Simulation summary

La₂Zn₃GaGe₄ (#115) | DFT (r2SCAN) | field gradient Vzz (La) 0.61 ×10²¹ V/m² | field gradient's asymmetry (La) 0.69 | quadrupole coupling size (La) 3.02 MHz | highest NQR line (La) 0.614 MHz | field gradient Vzz (Ga) -6.32 ×10²¹ V/m² | field gradient's asymmetry (Ga) 0.00
SrAu4Ga2Sn (R-3m) | DFT (r2SCAN) | field gradient Vzz (Sr) -0.54 ×10²¹ V/m² | field gradient's asymmetry (Sr) 0.00 | quadrupole coupling size (Sr) 3.96 MHz | highest NQR line (Sr) 0.661 MHz | field gradient Vzz (Ga) 10.3 ×10²¹ V/m² | field gradient's asymmetry (Ga) 0.00